{"formula": "amorphous InGaO_x (In/Ga = 1/2)", "case": "O atom (bonded to 1 In and 3 Ga at 1.93 to 2.43 Å), quenched sample no. 3, free of defects", "xc": "r²SCAN with semicore states", "remark": "such values missed their lab check; a learned potential made the glass; the sign means little, as η is near 1", "quadrupole coupling C_Q of ¹⁷O [MHz]": 2.86}
{"formula": "amorphous In-Ga-Zn oxide (In:Ga:Zn = 1:4:1)", "case": "O atom (bonded to 1 In and 2 Ga at 1.89 to 2.10 Å), defect-free, quenched sample 4", "xc": "LAK on r²SCAN geometries", "remark": "such values missed their lab check; a learned potential made the glass", "quadrupole coupling C_Q of ¹⁷O [MHz]": 4.02}